Relaxed structures from a DFT study of these cases:
- bulk polar (Pca21) Hf0.5Zr0.5O2; ordered alloy, stress-free
- bulk fcc Pt; stress-free
- a shorted capacitor of polar (Pca21) Hf0.5Zr0.5O2 (111) between Pt(111) electrodes; 6 cation planes thick, ordered alloy, fcc Pt strained to fit the film, abrupt single-domain model

They can include metastable forms, forms that only their symmetry keeps from distorting, and reference structures, such as a clean host or a free molecule. Many lattices were held, and may come from another functional. Learned potentials proposed many of the starting structures, and made any amorphous part.

A periodic stack of film and electrode (10 Hf, 48 O, 35 Pt, 4 Si and 10 Zr atoms), relaxed in r2SCAN+rVV10 with its third lattice vector free:
107
Lattice="-3.4862 6.227 0 -7.2698 0 0 1.3288 -2.3237 30.3571" pbc="T T T"
Hf -8.253 3.171 0.149
O -2.748 1.944 0.533
O -8.326 5.261 0.946
O -6.297 2.936 0.985
O -7.177 0.317 1.72
O -3.93 3.631 1.999
O -2.654 -0.056 2.132
O -8.45 3.136 2.292
O -4.787 1.092 2.825
Hf -2.851 1.968 2.77
Zr -6.579 2.041 2.868
Zr -7.989 5.197 3
Hf -4.471 5.276 3.068
O -6.257 4.05 3.536
O -1.037 1.142 3.821
O -9.809 5.014 3.908
O -3.393 2.442 4.687
O -7.407 5.759 5.01
O -6.136 2.064 5.105
O -4.665 5.255 5.219
O -8.275 3.223 5.738
Hf -6.324 4.08 5.743
Zr -2.815 4.147 5.846
Zr -0.711 1.099 5.903
Hf -4.474 1.185 6.032
O -6.274 -0.063 6.468
O -4.522 3.274 6.818
O -2.518 0.925 6.858
O -6.885 4.56 7.647
O -7.415 1.653 7.93
O -2.346 4.184 8.063
O -4.658 1.148 8.171
Hf -6.333 -0.016 8.68
O -4.496 5.324 8.692
Zr -2.792 0.059 8.761
Zr -4.19 3.225 8.924
Hf -7.954 3.292 8.978
O -2.474 2.067 9.44
O -7.987 5.396 9.743
O -6.017 3.012 9.82
O -6.899 0.445 10.549
O -2.37 0.064 11.002
O -3.544 3.862 10.975
O -8.168 3.335 11.14
O -4.482 1.279 11.584
Zr -4.155 -0.885 11.749
Zr -6.333 2.144 11.744
Hf -2.512 2.09 11.677
Hf -0.745 -0.772 12.002
O -6.002 4.21 12.334
O -0.737 1.27 12.616
O -5.954 -0.497 12.868
O -3.069 2.217 13.577
O -3.976 4.801 14.233
Si -6.165 -0.923 14.453
O -8.563 4.112 14.5
O -2.688 -0.205 14.552
Si -2.599 1.411 14.871
O -6.143 3.361 14.908
Si -5.326 4.761 15.245
O -1.043 1.728 15.329
Si -7.662 3.219 15.536
O -6.016 0.159 15.583
O -3.574 1.789 16.108
Pt -1.6 -1.32 17.508
Pt -6.259 -0.446 17.583
Pt -3.093 3.129 17.715
Pt -7.708 3.986 17.662
Pt -3.68 0.419 17.793
Pt -1.035 1.318 17.899
Pt -5.702 2.225 17.909
Pt -2.784 4.531 19.931
Pt -3.942 -0.803 20.08
Pt -1.332 0.064 20.201
Pt -5.999 0.954 20.238
Pt -3.39 1.85 20.195
Pt -8.027 2.744 20.204
Pt -5.407 3.668 20.153
Pt -1.644 -1.251 22.542
Pt -6.298 -0.378 22.508
Pt -3.67 0.537 22.539
Pt -3.088 3.232 22.47
Pt -7.735 4.091 22.472
Pt -1.059 1.431 22.623
Pt -5.715 2.286 22.614
Pt 0.666 -1.73 24.858
Pt -3.962 -0.83 24.851
Pt -3.392 1.832 24.894
Pt -8.046 2.74 24.949
Pt -5.428 3.601 24.933
Pt -1.365 0.075 24.981
Pt -6.017 0.893 24.987
Pt -6.319 -0.439 27.339
Pt -5.759 2.225 27.283
Pt -3.148 3.128 27.273
Pt -7.768 4.042 27.279
Pt -1.691 -1.338 27.374
Pt -3.695 0.48 27.384
Pt -1.143 1.326 27.383
O -5.848 2.127 29.285
O -6.354 -0.794 29.446
O -1.301 1.796 29.591
O -3.613 -1.238 29.836
O -3.482 2.911 30.162
Hf -8.802 3.802 30.182
Zr -3.161 0.784 30.309
Zr -5.337 3.826 30.344

A periodic stack of film and electrode (10 Hf, 48 O, 35 Pt, 4 Si and 10 Zr atoms), relaxed in r2SCAN+rVV10 with its third lattice vector free:
107
Lattice="-3.4862 6.227 0 -7.2698 0 0 -2.536 -3.7559 30.6506" pbc="T T T"
Si -4.8 6.102 0.062
Si -5.575 3.182 0.581
O -7.04 2.667 0.926
O -9.22 4.983 0.898
O -0.979 0.088 1.632
O -4.78 3.401 2.011
O -3.534 -0.176 2.318
O -2.084 2.941 2.528
Zr -7.51 1.88 2.79
O -5.731 0.907 2.872
Hf -3.692 1.759 2.901
Zr -8.85 4.999 2.867
Hf -5.399 5.112 3.191
O -7.073 3.824 3.542
O -1.827 0.888 3.898
O -3.442 4.826 3.922
O -4.212 2.176 4.755
O -8.332 5.487 5.061
O -7.001 1.864 5.192
O -5.554 5.052 5.302
Hf -7.21 3.859 5.767
Zr -3.64 3.971 5.837
O -9.15 2.981 5.857
Zr -1.565 0.889 5.973
Hf -5.342 0.941 6.057
O -7.146 -0.278 6.552
O -5.33 3.068 6.822
O -3.386 0.681 6.92
O -7.699 4.31 7.717
O -8.277 1.424 8.039
O -10.457 3.973 8.124
O -5.528 0.935 8.21
Hf -7.178 -0.245 8.741
Zr -3.65 -0.171 8.816
O -5.336 5.127 8.756
Zr -5.048 3.015 8.888
Hf -8.796 3.09 9.024
O -3.351 1.841 9.496
O -5.366 -1.028 9.811
O -6.839 2.818 9.895
O -7.725 0.232 10.68
O -4.44 3.598 10.927
O -3.18 -0.162 11.069
O -8.98 3.065 11.187
Hf -3.389 1.885 11.651
O -5.327 1.012 11.751
Zr -7.15 1.933 11.773
Zr -5.022 -1.106 11.875
Hf -1.499 -1.034 12.013
O -6.766 3.954 12.481
O -8.904 1.092 12.791
O -6.815 -1.216 12.885
O -4.031 2.521 13.49
O -4.321 -0.5 13.872
O -6.742 1.955 13.968
O -1.678 -1.003 14.22
O -8.768 3.244 14.639
Hf -6.865 4 14.618
Zr -8.48 1.018 14.839
Hf -5.015 1.114 14.785
Zr -10.642 4.032 14.797
O -6.655 -0.099 15.397
O -3.12 1.335 15.586
O -5.187 3.113 15.618
Pt -3.902 -1.478 17.4
Pt -5.977 0.252 17.531
Pt -7.962 2.115 17.544
Pt -8.579 -0.57 17.619
Pt -10.55 1.208 17.64
Pt -9.998 3.884 17.615
Pt -5.358 3.015 17.673
Pt -4.87 -0.473 19.944
Pt -2.833 -2.263 19.998
Pt -9.528 0.422 20.021
Pt -6.896 1.287 20.001
Pt -4.28 2.2 19.994
Pt -8.925 3.095 20.039
Pt -7.475 -1.362 20.065
Pt -3.81 -1.311 22.336
Pt -6.414 -2.2 22.433
Pt -8.481 -0.406 22.408
Pt -5.843 0.46 22.421
Pt -10.49 1.368 22.374
Pt -7.84 2.225 22.383
Pt -5.247 3.133 22.383
Pt -2.733 -2.149 24.725
Pt -4.753 -0.393 24.748
Pt -11.445 2.297 24.721
Pt -8.814 3.177 24.743
Pt -7.378 -1.281 24.781
Pt -9.417 0.53 24.778
Pt -6.764 1.365 24.836
Pt -8.903 -2.975 27.107
Pt -3.604 -1.193 27.132
Pt -10.287 1.473 27.126
Pt -7.7 2.375 27.132
Pt -6.255 -2.087 27.221
Pt -8.278 -0.326 27.173
Pt -5.669 0.568 27.211
O -5.078 0.148 29.127
O -10.601 2.129 29.367
Si -6.359 -2.612 29.46
O -5.974 2.514 29.828
Si -11.985 1.459 30.016
O -4.919 -2.792 30.168
O -7.265 -1.692 30.409
O -7.992 0.863 30.468
